Calculated properties

Calculations on the band of the C-H stretch of CH bonded to two C (5 modes per cell) at the reacting site after the step OH* + aniline → NHPh* + H2O on hydroxylated m-HfO$_{2}$(-111) (2.3 terminal OH and 2.3 μ-OH per nm²) (slab model with a cell area of 1.3 nm²) with PBEsol (remark: such values missed their lab check in r2SCAN+rVV10; the product may have lower forms) yield a harmonic wavenumber (intensity-weighted mean) of 3069 cm-1. Calculations on the band of the rock of CH3 bonded to Si (the highest in wavenumber of 3 such; 3 modes per cell) at the reacting site after the step Si-H* + SiMe3(NMe2) → Si-SiMe3* + HNMe2 on H–Si(110) (one Si–H bond per surface Si) (slab model with a cell area of 1.3 nm²) with r2SCAN+rVV10 (remark: the product may have lower forms) yield a harmonic wavenumber (intensity-weighted mean) of 850 cm-1 and a harmonic wavenumber with D in place of H of 710 cm-1. With PBEsol, we obtain for the band of the twist of SiH2 bonded to I and O (mixed with the rock of SiH2 bonded to I and O; one mode per cell) at the reacting site before the step O-SiH2I* + H2O → O-SiH2(OH)* + HI (earlier: SiH2I2 binds at O-H and loses I as HI) on α-cristobalite SiO2(101) with 4.9 single silanols per nm² (1.6 nm² cell) (remark: such values missed their lab check in r2SCAN+rVV10) a harmonic wavenumber of 690 cm-1. With RPBE at r2SCAN's lattice, we obtain for N on Si's site in β-Si3N4 in P63/m (charge 0, C1 symmetry, local vibrational mode: the highest of 3 found about its light atoms, mostly of atoms other than the defect's N, in a phonon gap) (remark: its lab check passed, but had no case like this; further local modes may be missing) a harmonic wavenumber of 830 cm-1. With r2SCAN, we obtain for interstitial H in 4H-SiC in P63mc (4H polytype, charge +1, Cs symmetry, local vibrational mode: the 3rd highest of 3, mostly of atoms other than the defect's H, in a phonon gap) (remark: its lab check passed, but had no case like this) a harmonic wavenumber of 682 cm-1 and a harmonic wavenumber (¹³C in place of ¹²C at a C 1.11 Å from the defect's H) of 666 cm-1. Calculations on a N$_\text{O}$-H$_\text{i}$ pair in α-Al$_{2}$O$_{3}$ (charge 0, C1 symmetry, local vibrational mode: the highest of 3, mainly a stretch of N-H) with RPBE at r2SCAN's lattice yield a harmonic wavenumber of 3301 cm-1. With r2SCAN+rVV10, we obtain for the band of the C-C stretch of CH3 bonded to C (mixed with the rock of CH3 bonded to C; one mode per cell) at the reacting site after the step AsH2C(CH3)3(g) → AsHC(CH3)3* + H* (at two bonded surface atoms (bare Al and bare As)) on clean AlAs(110) (1.4 nm² cell) (remark: the product may have lower forms) a harmonic wavenumber of 822 cm-1 and a harmonic wavenumber with D in place of H of 713 cm-1.